Computed values

## AgIr [P4/mmm, #123]
DFT-r2SCAN results
remark: doubtful: it includes the strain energy of another functional's geometry
mixing enthalpy (reference states: Ir and Ag, both in space group Fm-3m): 555.3 meV/atom